Compound, Symmetry, System, Functional, Remark, Result
Ag₂BaGa₂Sr, "P3̄m1, trigonal", -, WC, -, average DOS within approximately ±0.2 eV of the Fermi level 0.881 states/eV per atom
Mo₆TaTi, "Amm2, orthorhombic", -, SG4, -, average DOS within approximately ±0.2 eV of the Fermi level 0.527 states/eV per atom
Mo₃W₅, "Pmm2, orthorhombic", on the lattice of Nb3W5, DFT-r2SCAN, -, average DOS within approximately ±0.2 eV of the Fermi level 0.366 states/eV per atom
AuCo₂In, "P4/mmm, tetragonal", -, DFT (LDA), -, average DOS within approximately ±0.2 eV of the Fermi level 1.123 states/eV per atom; Fermi-surface average of vF 2.051 10⁵ m/s; spin polarization near the Fermi level -66.72 %; maximum local spin moment 0.894 μ_B
Sc2Co3Ga, R-3m, +1% uniaxial strain along [1-100], DFT-PBEsol, -, average DOS within approximately ±0.2 eV of the Fermi level 1.196 states/eV per atom; E_strain 0.794 meV atom⁻¹; longitudinal stress in uniaxial tension (+) or compression (−) 1.915 GPa
Ti2Cr, Cmcm, -2.4% uniaxial strain along [010], DFT (LDA), -, average DOS within approximately ±0.2 eV of the Fermi level 1.367 states/eV per atom
Ir₅PTi, "P4/mmm, tetragonal", on the lattice of TiPt5P, mBEEF, -, average DOS within approximately ±0.2 eV of the Fermi level 0.539 states/eV per atom
CuNV, "P4/nmm, tetragonal", at 12 GPa, DFT (LDA), -, average DOS within approximately ±0.2 eV of the Fermi level 0.519 states/eV per atom
Al₃Ga₂Ti, "P4̄m2, tetragonal", -, DFT (LDA), -, average DOS within approximately ±0.2 eV of the Fermi level 0.401 states/eV per atom
CaCuLa, "Cmcm, orthorhombic", -, vdW-DF-cx, -, average DOS within approximately ±0.2 eV of the Fermi level 1.090 states/eV per atom
Nb3Mo2Pd, P4/mmm, -, DFT-HSE06, -, average DOS within approximately ±0.2 eV of the Fermi level 0.679 states/eV per atom
GaZn5, P-3m1, on the lattice of GaAl5, DFT-PBEsol, -, "average DOS within approximately ±0.2 eV of the Fermi level 0.318 states/eV per atom; polarization-averaged intraband plasma energy 10.78 eV; ab-plane unscreened plasma frequency 10.73 eV; unscreened plasma frequency along c 10.88 eV; (ρλ)_avg over directions 6.603 10⁻¹⁶ Ω m²; bulk resistivity × MFP, basal plane 6.607 10⁻¹⁶ Ω m²"
Ni2Cu2Ge, P-3m1, -, MS2, -, average DOS within approximately ±0.2 eV of the Fermi level 0.549 states/eV per atom
Al4N2AsSb, Pmm2, -, BEEF-vdW, -, average DOS within approximately ±0.2 eV of the Fermi level 0.225 states/eV per atom
Ir₃Mg, "Imm2, orthorhombic", at 12 GPa, DFT-HSE06, -, average DOS within approximately ±0.2 eV of the Fermi level 0.330 states/eV per atom; Fermi-surface average of vF 7.522 10⁵ m/s
Al₃AuRh₂Zr₃, "P6̄2m, hexagonal", -, DFT-HSE06, "doubtful: the average over energy may be far from the value at the Fermi level itself, and can even change the other way", average DOS within approximately ±0.2 eV of the Fermi level 0.192 states/eV per atom
TaNbMo8, Cmmm, "+2% biaxial strain in the (001) plane, other dimensions held", r2SCAN+SOC, doubtful, average DOS within approximately ±0.2 eV of the Fermi level 0.455 states/eV per atom
AuBa₂Sb, "P4/mmm, tetragonal", on the lattice of Sr2AuSb, HISS+SOC, -, average DOS within approximately ±0.2 eV of the Fermi level 0.232 states/eV per atom; Fermi-surface average of vF 6.426 10⁵ m/s
Fe₂InNb, "Fm3̄m, cubic", +2% biaxial strain in the (110) plane, OFR2, -, average DOS within approximately ±0.2 eV of the Fermi level 0.271 states/eV per atom; Fermi-surface average of vF 1.403 10⁵ m/s; E_strain 12.29 meV atom⁻¹; direction-averaged in-plane stress σip (positive for tension) 6.979 GPa
CGePb₂, "I4̄2d, tetragonal", -, DFT-HSE06, -, average DOS within approximately ±0.2 eV of the Fermi level 0.038 states/eV per atom
MoNV, "P4/nmm, tetragonal", on the lattice of TaMoN, optB88-vdW, -, average DOS within approximately ±0.2 eV of the Fermi level 0.795 states/eV per atom
BiSbSc₂, "P6₃/mmc, hexagonal", "+1.5% biaxial strain in the (0001) plane, other dimensions held", DFT-r2SCAN, -, average DOS within approximately ±0.2 eV of the Fermi level 0.184 states/eV per atom; E_strain 5.300 meV atom⁻¹; direction-averaged in-plane stress σip (positive for tension) 2.079 GPa
PbTe₂, "I4/mcm, tetragonal", +2.25% shear strain between [110] and [001], r2SCAN+rVV10, -, average DOS within approximately ±0.2 eV of the Fermi level 0.061 states/eV per atom
Li₃Tl, "Fm3̄m, cubic", +0.5% biaxial strain in the (111) plane, DFT-r2SCAN, -, average DOS within approximately ±0.2 eV of the Fermi level 0.366 states/eV per atom; Fermi-surface average of vF 9.050 10⁵ m/s; E_strain 0.180 meV atom⁻¹; direction-averaged in-plane stress σip (positive for tension) 0.305 GPa
Mo₄V, "R3̄m, rhombohedral", -, r2SCAN-L, -, average DOS within approximately ±0.2 eV of the Fermi level 0.535 states/eV per atom
ZrCoZn, Cmcm, +0.8% uniaxial strain along [001], DFT-PBEsol, -, average DOS within approximately ±0.2 eV of the Fermi level 0.589 states/eV per atom; E_strain 0.511 meV atom⁻¹; longitudinal stress in uniaxial tension (+) or compression (−) 1.282 GPa
BaNi3, R-3m, -1% uniaxial strain along [0001], DFT (LDA), -, average DOS within approximately ±0.2 eV of the Fermi level 0.846 states/eV per atom; Fermi-surface average of vF 2.898 10⁵ m/s; E_strain 0.903 meV atom⁻¹; longitudinal stress in uniaxial tension (+) or compression (−) -1.351 GPa
BaCaSr₄, "P4/mmm, tetragonal", -, HSEsol, -, average DOS within approximately ±0.2 eV of the Fermi level 0.907 states/eV per atom
Ge₆Nb₂Ta, "C222, orthorhombic", -, r2SCAN+SOC, -, average DOS within approximately ±0.2 eV of the Fermi level 0.365 states/eV per atom
RhY₂, "R3̄m, rhombohedral", on the lattice of La2Rh, DFT-HSE06, doubtful: it relaxed to a cell whose proportions differ from the given one's by over 8%, average DOS within approximately ±0.2 eV of the Fermi level 0.787 states/eV per atom; Fermi-surface average of vF 4.143 10⁵ m/s
Al₃CoTi₂, "R3̄m, rhombohedral", -, optB88-vdW, -, average DOS within approximately ±0.2 eV of the Fermi level 1.045 states/eV per atom
AuNi₂Zn, "I4̄m2, tetragonal", -, WC, -, average DOS within approximately ±0.2 eV of the Fermi level 1.025 states/eV per atom; Fermi-surface average of vF 2.453 10⁵ m/s